Computed values

[PBEsol at r2SCAN's lattice] 4H-SiC, C-P pair (C_i–P_Si), 4H structure, net charge +1, Cs-symmetric geometry (remark: the ground state's spin is unsure): C-C bond distance at the defect site = 1.360 Å, d_min(P–C) at the defect = 1.706 Å